First-principles data

WC gives ordered Si$_{0.5}$Ge$_{0.5}$ in P-3m1, no. 164 (under biaxial strain of +1.5% in the (0001) plane) a volume per atom of 21.9 Å³ per atom.

rMS-RPBEl predicts that Al$_{3}$FeTiZr in R3m, no. 160 has a density of states within about 0.2 eV of the Fermi energy of 0.791 states/eV per atom, a spin polarization near E$_{F}$ of 17.38 % and a highest spin moment of any atom of 2.124 Bohr magnetons.

DFT-PBEsol gives zinc-blende ZnS a theoretical band gap of 2.09 eV. In the lab, it shows a band gap of 3.6 eV (sphalerite).

DFT-PBEsol gives AlSnMg$_{6}$ in P4/mmm, no. 123 a volume per atom of 21.3 Å³ per atom.

DFT-r2SCAN gives PbZn5S4Te2 in Cm an effective mass of electrons of 0.39 m_e.

DFT-PBEsol predicts that Bi2Si2O7 in C2/m (at 3 GPa) (remark: without LO-TO splitting) has a maximum zone-center phonon frequency (no LO-TO splitting) of 1030 1/cm.

DFT-PBEsol gives Al$_{2}$ZnSc$_{3}$ in P4/mmm, no. 123 a lowest zone-center optical phonon frequency (negative if imaginary) of 118.2 1/cm, a phonon resistivity ρ$_{ph}$ perpendicular to c at room temperature of 20.43 μΩ·cm, a phonon contribution to the c-axis resistivity at room temperature of 30.63 μΩ·cm, an electron-phonon coupling strength λ of 0.187 and an electron MFP at room temperature of 8.705 nm.

SevenNet-l3i5 (machine-learned potential) predicts that ordered Rb$_{1.5}$Na$_{1.5}$As in R-3m, no. 166 has a G$_{Hill}$ of 4.95 GPa, an E$_{Hill}$ of 13.12 GPa, an elastic stiffness coefficient c$_{11}$ of 18.92 GPa, an elastic stiffness coefficient c$_{12}$ of 7.36 GPa, an elastic stiffness coefficient c$_{13}$ of 8.03 GPa and an elastic stiffness coefficient c$_{33}$ of 31.26 GPa.